Task: estimate the HSE06 + a hydrogenic model with r2SCAN's band mass result for copper in an interstitial position ($\mathrm{Cu_{i}}$) in orthorhombic MgZnO$_{2}$ (Pmc2$_{1}$) (chemically ordered alloy) (remark: a lower state may be missing; less sure for a partly filled d or f shell; the host's gap may be too narrow; this method missed its lab check).
Answer: ε(+/0) − E$_{v}$ 3.78 eV and E$_{c}$ − ε(+/0) 0.08 eV

Task: estimate the r2SCAN+rVV10 result for the reaction SiHCl3(g) → SiCl3* + H* (dissociative adsorption) at the two atoms of one dimer (bare Si and bare Si) on otherwise H-covered 3C-SiC(001)-2×1 (surface cell area 1.52 nm²) (remark: not checked against measurements).
Answer: E$_{ads}$ before reaction (negative = bound) -0.51 eV and E$_{rxn}$ (product vs. separated reactants) -2.91 eV

Task: estimate the LAK on r2SCAN geometries result for an In atom (neighbours O at 2.04, 2.11, 2.22 and 2.23 Å; H at 1.84 Å; nearest metal In at 3.14 Å; 1.84 Å from the defect) at an O vacancy with one H 2.5 Å away (charge -1; as H on metal; the missing O was bonded to 2 In, 1 Ga and 1 Zn; the metals nearest to the vacant site are In at 1.8 Å, In at 1.9 Å, In at 2.7 Å, In at 3.3 Å and Ga at 3.6 Å) in amorphous mixed oxide of indium, gallium and zinc in the atomic proportions 5:1:3 (remark: such values missed their lab check, which had only other elements; a learned potential made the glass; it may ionize in a larger cell; metals trap two of the electrons, and in HSE06 such forms are almost never as stable as charge +1).
Answer: ¹¹⁵In C_Q 273 MHz and EFG asymmetry parameter η 0.57

Task: estimate the HSE06 on r2SCAN geometries result for an O atom (bonded to 2 Ga and 1 Zn at 1.81 to 2.27 Å) in amorphous Ga-Zn oxide (Ga:Zn = 1:1) (defect-free, quenched sample 7) (remark: such values missed their lab check; a learned potential made the glass; the sign means little, as η is near 1).
Answer: oxygen-17 quadrupolar coupling C_Q 4.64 MHz